| formula | space group | theory | remark | energy of mixing from Li2HfZn3 and Li2HfIn3 in the P4/mmm structure [meV/atom] |
|---|---|---|---|---|
| InZn₂HfLi₂ | I4/mmm | HISS | doubtful | -3.811 |